Simulation summary

Q: What does r2SCAN give for a (110)-oriented ZrMoN surface (P4/nmm, no. 129) (9.0 Å film)?
A: The surface energy is 2.09 J/m2.

Task: estimate the HSE06 result for a (010)-oriented PdNiAu2Sn6 surface (P21/c, no. 14) (9.6 Å film).
Answer: work function φ 4.21 eV

Q: What does optB88-vdW give for a (001)-oriented Ca2RhN2 surface (I4/mmm, no. 139) (6.1 Å film)?
A: The work function φ is 2.74 eV.

Q: What does PET-OMat-S (machine-learned potential) give for Y2CuAl3 (P3m1, no. 156)?
A: The min. optical phonon freq. at Γ (imag. as negative) is 84.90 cm-1.